DFT results

Task: estimate the PBEsol result for NaIn2I2Cl (C2/c).
Answer: electron effective mass 0.38 m0

Q: What does HISS give for Ag2Te2Se (C2/m, #12) (applied [100]–[010] shear of +3.6%)?
A: The wavenumber of the lowest-lying optical phonon at the Brillouin zone centre (negative if imaginary) is 38.13 1/cm.